## cubic GaAs, point defect v(As), charge +2, spin 1/2, about C3v symmetry, nucleus: Ga with 4 As at 2.45 to 2.46 Å, 7.83 Å from the atom with the most spin, mean of 6 alike
r²SCAN on HSE06 geometries results
remark: this charge is never the stable one; rough, as it's sensitive to the k-mesh; the isotropic part lacks core polarization; in a test radical the isotropic part was over 25% off the all-electron value
A_iso(⁶⁹Ga): 12.9 MHz
dipolar hyperfine coupling T(⁶⁹Ga) (A∥ = A_iso + 2T): 0.47 MHz

## GaN (P6₃mc), substitutional Se on the N site at the (101̄0) IDB*, charge +1
HSE06 on r²SCAN geometries results
remark: not checked against measurements
segregation energy at the site closest to the fault plane (negative = bound): 0.089 eV
ΔE_seg (most favorable site near the fault, negative = segregation favored): -0.081 eV

## the gas-phase dissociative ionization e⁻ + IrF(CO)3 → IrF(CO)2 + CO⁺ + 2 e⁻
PBE0-D3(BJ)//ωB97X-D3(BJ) results
remark: not checked against measurements
thermodynamic energy threshold E_thr at 0 K: 15.46 eV

## the reaction cyclo[C(CH3)(SiH3)CHCHCHCH]* → (MeCp)* + SiH3* on Si-terminated PtSi(011) (axes b < a < c)
rev-vdW-DF2 results
remark: not checked against measurements
Δ_rE for separately adsorbed species: -0.60 eV

## homogeneous gas reaction SiHCl₃ + SiF₂ → SiHCl₂SiClF₂ (bond insertion)
ωB97M-V//ωB97X-D3(BJ) results
enthalpy change of the reaction at 298 K: -109.5 kJ/mol
reaction Gibbs energy Δ_rG at 100 °C and 1 bar: -49.0 kJ/mol
reaction Gibbs energy Δ_rG at 200 °C and 1 bar: -32.0 kJ/mol
reaction Gibbs energy Δ_rG at 300 °C and 1 bar: -15.0 kJ/mol
reaction Gibbs energy Δ_rG at 400 °C and 1 bar: 1.9 kJ/mol

## isolated neutral As–Se atom pair, lowest electronic state found, spin-unrestricted
scalar-relativistic r²SCAN results
net unpaired electron count at an internuclear distance of 0.25 Å: 1
net unpaired electron count at an internuclear distance of 0.3 Å: 1
net unpaired electron count at an internuclear distance of 0.35 Å: 1
net unpaired electron count at an internuclear distance of 0.4 Å: 1
net unpaired electron count at an internuclear distance of 0.45 Å: 1
net unpaired electron count at an internuclear distance of 0.5 Å: 1

## Al_Ru antisite 4.3 Å below the Al-terminated RuAl(100) surface
rev-vdW-DF2 results
remark: this method missed its lab check on pure metals
ΔE_sub (Al from Al(s), Ru to Ru(s)): 0.17 eV

## amorphous SiO₂ surface bearing 4.1 OH groups per nm², bis(cyclopentadienyl)dimethylhafnium adsorbed on a full inhibitor layer of trimethoxy(propyl)silane (bound by Si(nPr)(OMe)3 + H* → SiC5H13O2* + CH4O; 2.8 per nm²), less one molecule per cell,, 1.45 nm² cell
rev-vdW-DF2//r²SCAN+rVV10 results
remark: not checked against measurements; one patch of a glass that a learned potential made; the slab has a lower form
adsorption energy of the intact molecule, negative when bound: -0.72 eV

## interstitial Li inside the layer in free-standing monolayer 2H-MoSe2
r²SCAN+rVV10 results
remark: the same atoms are lower as another defect; not checked against measurements
binding energy of the free neutral atom to the sheet (positive if bound): -1.10 eV

## GaS monolayer on a polar α-In₂Se₃ monolayer, 2×2 on √3×√3 cells, rotated by 30°, the polar layer strained to fit, the polar layer's dipole towards GaS, which lies on its fourfold side
HSE06 on r²SCAN+rVV10 geometries results
remark: not checked against measurements
theoretical energy band gap: 1.5 eV

## surface step from the adsorbed cyclopentadienyl ring to the CHCHCHCHCH adsorbate on molybdenum (110)
RPBE//rev-vdW-DF2 results
energy barrier for the surface reaction from the adsorbed initial state: 0.69 eV

## clean (001) face of TiSi₂ in the C54 structure, B atom (bonded to 4 H and B, and to Ti of the surface) of intact adsorbed B2H6, coverage 0.64 per nm²
RPBE ΔSCF on r²SCAN+rVV10 geometries results
remark: its lab check passed, but had no case like this; the thin slab distorts; the surface is metastable, as it has a lower form; at best metastable, as a reacted form is lower
B 1s binding energy (referenced to the Fermi level, calibrated to one measured line): 190.14 eV